Simulation summary

Calculations on Pd2LaP2 in No. 139 with DFT-r2SCAN yield an average DOS within approximately ±0.2 eV of the Fermi level of 0.290 states/eV per atom. Calculations on Ni2CoLu4 in No. 147 with DFT-PBE yield a formation energy of -0.36 eV/atom.